Task: estimate the DFT-r2SCAN result for CaPdCuGa2 (I-4m2).
Answer: lattice parameter along the a axis 4.314 Å, lattice constant c 9.891 Å, volumetric mass density 6.306 g/cm^3 and ⟨dNN⟩ 2.631 Å

Task: estimate the DFT (LDA) result for Ta2NbW5 (Pmm2, #25).
Answer: theoretical E_gap 0.00 eV

Q: What does DFT-PBEsol give for La2TaNb3Co4 (C222, #21)?
A: The average volume per atom is 18.2 Å³ per atom.

Q: What does DFT-HSE06 give for Nb5In (P4/mmm, #123) ((001)-plane biaxial strain: +1.2%) (remark: without LO-TO splitting)?
A: The top zone-centre optical mode is 226 cm⁻¹.